Computed values

DFT-r2SCAN predicts that interstitial H near the interface of SiO2 on Si0.5Ge0.5(001) strained to Si (site in a-SiO2 at 1.8 Å from interface no. 1, coordinated by 1 Si in the +1 state and by 1 Si in the -1 state) (remark: one site in one model; shallow levels aren't counted) has a stable charge with the Fermi level at the VBM of Si0.5Ge0.5 of 0.00 e and a stable charge with the Fermi level at the CBM of Si0.5Ge0.5 of -1 e. DFT-r2SCAN gives a Si vacancy near the interface of pseudomorphic Si0.5Ge0.5 on Si(001) (3.5 Å into the Si0.5Ge0.5 from interface 1, at a site bonded to 2 Ge + 2 Si) (remark: one site in one model; shallow levels aren't counted) a stable charge with the Fermi level at the VBM of Si0.5Ge0.5 of 0.00 e and a stable charge with the Fermi level at the CBM of Si0.5Ge0.5 of -2 e. HISS gives a near-interface Si dangling bond with two Si and one Ge back-bonds in the HfO2/SiO2/Si-strained Si0.5Ge0.5(001) stack (lower Si0.5Ge0.5 (001) face against SiO2, interface 4, 0.6 Å into Si0.5Ge0.5) (remark: one site in one model; shallow levels aren't counted) a stable charge with the Fermi level at the VBM of Si0.5Ge0.5 of 0.00 e and a stable charge with the Fermi level at the CBM of Si0.5Ge0.5 of -1 e.